Crystal  Symmetry  Functional  Remark  Energy of mixing ΔE_mix (reference states: VIr and WIr, both in space group Cmmm) [meV/atom]
VW3Ir4  Imm2  PET-OMat-S (machine-learned potential)  doubtful: the cell and its end members may not have kept one structure  15.44
Ir2 V1 W1  Imma  LDA  doubtful: it includes the strain energy of another functional's geometry  23.48